When Ti2HfB6 (P6/mmm) is calculated with r2SCAN+rVV10, the incompressibility is 261 GPa.

When Hg3Mg3Rb4Te8 (P-1) is calculated with r2SCAN+rVV10, the incompressibility is 20 GPa.

When OsFeCa2O6 (Pca2_1) is calculated with r2SCAN+U, the incompressibility is 175 GPa.

We ran r2SCAN+rVV10 on ZnAlBiTe (P3m1) and found that its incompressibility is 48 GPa.